{"formula": "Ba-doped polar orthorhombic Hf₀.₅Zr₀.₅O₂ (Pca2₁) with Ba on 3.12% of cation sites and charge-compensating vacancies on 1.56% of O sites", "case": "(001) film, -1% biaxial strain, Zr₁₆Hf₁₅BaO₆₃ SQS cell, single domain, axis 1 = long axis, axis 3 ∥ P (fluorite reference)", "xc": "r²SCAN+rVV10", "remark": "not checked against measurements", "piezoelectric constant e33 [C/m²]": -1.25, "piezoelectric constant e31 [C/m²]": -1.17, "piezoelectric constant e32 [C/m²]": -1.78, "piezoelectric constant e15 [C/m²]": -0.14, "piezoelectric constant e24 [C/m²]": 0.67}
{"formula": "EuGe2-type strontium digermanide", "case": "structure optimized with r2SCAN", "xc": "r²SCAN with spin–orbit coupling + Boltzmann transport with a constant mean free path", "remark": "not checked against measurements", "transverse orbital magnetoresistance Δρ/ρ (averaged over three axes, with field times mean free path at 100 T nm) [%]": 3.3, "transverse orbital magnetoresistance Δρ/ρ (averaged over three axes, with field times mean free path at 1000 T nm) [%]": 160, "longitudinal orbital magnetoresistance Δρ/ρ (averaged over three axes, with field times mean free path at 100 T nm) [%]": 1.5, "longitudinal orbital magnetoresistance Δρ/ρ (averaged over three axes, with field times mean free path at 1000 T nm) [%]": 40}
{"formula": "splitting of Al(CH₂CHCH₂)(C₂H₅)₂* into Al(C₂H₅)₂* + CH₂CHCH₂* on the mixed aluminum/iridium-terminated IrAl(110) surface", "xc": "rev-vdW-DF2", "remark": "this method missed its lab check", "activation barrier from the adsorbed reactant [eV]": 0.41, "energy of the transition state relative to the gas-phase reactant [eV]": -2.52}
{"formula": "a single Cu adatom on bare CoSi2(111), ending in a Si-Co-Si trilayer", "xc": "transition-state theory on r²SCAN+rVV10", "remark": "this method missed its lab check on barriers", "rate per path of hopping in the easiest direction (25 °C) [s⁻¹]": 1.7e-07, "rate per path of hopping in the easiest direction (100 °C) [s⁻¹]": 0.0017, "rate per path of hopping in the easiest direction (250 °C) [s⁻¹]": 57, "rate per path of hopping in the easiest direction (400 °C) [s⁻¹]": 19000}
{"formula": "Ru(CH₂CCH₂)_ads → Ru_ads + CH₂CCH₂_ads on ruthenium (0001)", "xc": "harmonic transition-state theory on optB88-vdW//rev-vdW-DF2", "remark": "the same calculation in rev-vdW-DF2 missed its lab check on barriers", "log10 of the forward rate constant in s⁻¹ (200 °C)": 11.1, "log10 of the forward rate constant in s⁻¹ (300 °C)": 11.5, "log10 of the forward rate constant in s⁻¹ (400 °C)": 11.8, "log10 of the backward rate constant in s⁻¹ (300 °C, per site at unit coverages)": 10.3}
{"formula": "two-atom system of uncharged Kr and Os in free space", "case": "lowest-energy electronic solution found, vs. two non-interacting atoms", "xc": "scalar-relativistic Hartree-Fock", "remark": "not checked against measurements", "interaction energy (0.35 Å apart) [eV]": 9316.8, "interaction energy (0.4 Å apart) [eV]": 6401.7, "interaction energy (0.45 Å apart) [eV]": 4519.3, "interaction energy (0.5 Å apart) [eV]": 3221.6, "interaction energy (0.6 Å apart) [eV]": 1690.9, "interaction energy (0.7 Å apart) [eV]": 961.6}
{"formula": "C", "sg": "Fd-3m", "case": "Ge on C's site at the intrinsic stacking fault on (111), charge 0, relative to its site in the bulk", "xc": "PBEsol on rescaled r²SCAN geometries (VASP)", "remark": "not checked against measurements", "site energy (0.3 Å from the fault's middle, in hexagonal stacking) [eV]": -0.486, "site energy (1.8 Å from the fault's middle, in hexagonal stacking) [eV]": -0.264}
{"formula": "bare W(110)", "case": "ordered monolayer of the amine C6H7N (R-NH2 → RNH2*, R = phenyl)", "xc": "rev-vdW-DF2", "remark": "not checked against measurements; a small difference, which magnifies errors", "reaction energy per added molecule (on going from 3.54 to 4.04 per nm², negative if favourable) [eV]": -1.7, "reaction energy per added molecule (on going from 4.04 to 4.72 per nm², negative if favourable) [eV]": 0.7}
{"formula": "Ta₅As₄", "sg": "I4/m", "case": "structure optimized with r2SCAN", "xc": "DFT-HSE06", "product ρλ of resistivity and mean free path (constant mean free path, along a) [×10⁻¹⁶ Ω m²]": 45.0, "product ρλ of resistivity and mean free path (constant mean free path, along c) [×10⁻¹⁶ Ω m²]": 19.8, "product ρλ of resistivity and mean free path (constant mean free path, from the conductivity's mean over directions) [×10⁻¹⁶ Ω m²]": 31.6}
{"formula": "surface-bound SiFI₂ on silicon-terminated C54-TiSi₂(111)", "xc": "rev-vdW-DF2", "remark": "this method missed its lab check", "formation energy (against HF(g), SiH4(g), HI(g) and H2(g)) [eV]": -3.69}
{"formula": "AsGaIn≡As• near Al₂O₃ on As-terminated In₀.₅Ga₀.₅As(001)", "case": "1.4 Å into the In0.5Ga0.5As from interface 2, the lower As-terminated (001) face of In0.5Ga0.5As against Al2O3, total charge 0, reaction: As• + H2 → As-H + H", "xc": "r²SCAN+rVV10", "remark": "one path at one site in one model; the released atom ends up bonded, not free; not checked against measurements", "reaction energy from separated reactants to separated products [eV]": 1.66}
{"formula": "B2 nickel monoaluminide", "sg": "Pm3̄m", "xc": "LAK", "remark": "not checked against measurements", "Fermi surface area summed over both spins [Å⁻²]": 41.9, "mean Fermi velocity [×10⁵ m/s]": 7.59, "density of states at the Fermi level [states/(eV atom)]": 0.413}
{"formula": "Ta grown pseudomorphically on clean TiN(111) with Ti termination", "xc": "r²SCAN+rVV10", "remark": "this method missed its lab check on wetting; the slab's magnetism may be an artefact", "energy per atom to add monolayer 1 from the unstrained bulk metal (negative if it wets) [eV]": 0.33, "energy per atom to add monolayer 2 from the unstrained bulk metal [eV]": 0.02, "energy per atom to add monolayer 3 from the unstrained bulk metal [eV]": 0.11, "change in surface energy from the first monolayer, against the bulk metal [J/m²]": 0.67, "binding energy per atom of the first monolayer against free atoms (positive if bound) [eV]": 7.98}
{"formula": "the reaction Rh(EtCp)(chd)* + O* → Rh(EtCp)* + cyclo[CH(O)CHCH2CH2CHCH]* on Rh(211)", "case": "chd: 1,3-cyclohexadiene", "xc": "rev-vdW-DF2", "remark": "this method puts whole depositions too far uphill", "reaction energy (each species adsorbed separately) [eV]": -0.39}
{"formula": "β-Si₃N₄ (0001) with surface densities of 6.0 nm⁻² for NH₂ and 6.0 nm⁻² for NH", "case": "surface N atom (bonded to H and Si, and to Si of the adsorbate; donating an H bond to N; level with the adsorbate-free surface's top heavy atom) beside the adsorbed product of the step N-SiCl3* + H → N-SiCl2* + HCl (earlier: SiCl4 binds at N-H and loses Cl as HCl), areal coverage of 0.67 per square nanometer", "xc": "HSE06 ΔSCF on r²SCAN+rVV10 geometries", "remark": "its lab check passed, but had no case like this; the product may have lower forms", "core-level N 1s binding energy (from the vacuum level of the adsorbate-free surface, calibrated to one measured line) [eV]": 401.67, "core-level N 1s binding-energy shift (relative to the substrate's own line) [eV]": 1.24}
{"formula": "amorphous In-Ga oxide (In:Ga = 1:1)", "case": "O atom (bonded to 2 In and 1 Ga at 1.90 to 2.10 Å), defect-free, quenched sample 1", "xc": "LAK on r²SCAN geometries", "remark": "such values missed their lab check; a learned potential made the glass", "quadrupole coupling C_Q of ¹⁷O [MHz]": 4.97}
{"formula": "the gas-phase dissociative electron attachment e⁻ + V(CF3)Cl3 → VCl3 + CF3⁻", "xc": "PBE0-D3(BJ)//ωB97X-D3(BJ)", "remark": "not checked against measurements", "thermochemical threshold energy at 0 K [eV]": -0.03}
{"formula": "gas-phase reaction BCl2(NMe2) → BCl2 + NMe2", "xc": "a collision-limit estimate on r²SCAN-D4//PBE0-D3(BJ)", "remark": "not checked against measurements", "log10 of an upper bound on the high-pressure rate constant in s⁻¹ (200 °C)": -33.3, "log10 of an upper bound on the high-pressure rate constant in s⁻¹ (300 °C)": -24.0, "log10 of an upper bound on the high-pressure rate constant in s⁻¹ (400 °C)": -17.5}
{"formula": "gas-phase reaction N(CH3)3 → N(CH3)2 + CH3", "xc": "CCSD(T)//PBE0-D3(BJ)", "reaction enthalpy at 298 K [kJ/mol]": 327.0}
{"formula": "BH₃(ads) on a-HfO₂, OH site density 6.7 /nm²", "case": "intact molecule, surface coverage 0.84 nm^-2", "xc": "r²SCAN+rVV10", "remark": "not checked against measurements; one small patch, and a learned potential made the glass; counts from the monomer, though the vapour can be largely dimers", "adsorption energy (negative if bound) [eV]": -1.96}
{"formula": "aqueous oxidation of the Si-Si bond of SiH-Si at a corner of a ten-atom cage cut from silicon and capped with H, as on a (111) face (a cluster model of silicon) by HO2⁻", "case": "stepwise oxidation mechanism, 3 additional explicit waters, etchant concentration 1 mol/L", "xc": "ωB97M-V/C-PCM//B3LYP-D4", "remark": "this method missed its lab check; the change with temperature is unreliable", "log10 of the Eyring rate per bond in s⁻¹ (80 °C, 1 mol/L of etchant)": 5.3}
{"formula": "amorphous InGaZnO4 (cooled at 3 K/ps)", "case": "Zn atom (bonded to 5 O; to 4 O without the defect; 3.73 Å from the defect) at interstitial H (charge -1; as a hydroxyl; nearest metals Ga at 2.4 Å, Zn at 2.5 Å, Zn at 2.6 Å, In at 2.7 Å and In at 2.8 Å)", "xc": "DFT-r2SCAN", "remark": "such values missed their lab check; a learned potential made the glass; metals trap two of the electrons, and in HSE06 such forms are almost never as stable as charge +1; includes a lasting rearrangement of the glass; the sign means little, as η is near 1", "quadrupole coupling C_Q of ⁶⁷Zn [MHz]": -9.8, "field-gradient asymmetry η": 0.92}
{"formula": "wurtzite ZnO with Al on 12.5% of the cation sites and compensating vacancies on 6.25% of the cation sites", "case": "stress-free, one quasi-random Zn39Al6O48 cell, single domain", "xc": "r²SCAN+rVV10", "clamped-ion piezoelectric constant e33 [C/m²]": -0.58, "internal-strain part of the piezoelectric constant e33 [C/m²]": 1.93, "clamped-ion elastic constant C33 [GPa]": 314}
{"formula": "monoclinic ZrO2", "sg": "P21/c", "case": "Mo on Zr's site, net spin 0 μB at charge +2 and 1 μB at charge +1", "xc": "DFT-r2SCAN", "remark": "such barriers missed their lab check, and real ones can be far lower", "classical capture barrier from the configuration-coordinate curves (electron capture at charge +2) [eV]": 0.83, "Marcus capture barrier (electron capture at charge +2) [eV]": 0.91}